{"formula": "MoPd4", "sg": "I4/m, no. 87", "case": "+1% (001) biaxial strain", "xc": "r²SCAN", "strain normal to the (001) plane [%]": -1.253}
{"formula": "SrZrSb", "sg": "I4/mmm, no. 139", "case": "+2.4% (001) biaxial strain", "xc": "r²SCAN", "strain normal to the (001) plane [%]": -2.027}
{"formula": "Pr2Fe2O3Se2", "sg": "I4/mmm, no. 139", "case": "-3% (001) biaxial strain", "xc": "GGA-PBEsol", "strain normal to the (001) plane [%]": 3.010}
{"formula": "CrNbCN", "sg": "P4/mmm", "case": "+0.8% biaxial strain in the (001) plane", "xc": "GGA-PBEsol", "strain normal to the (001) plane [%]": -0.267}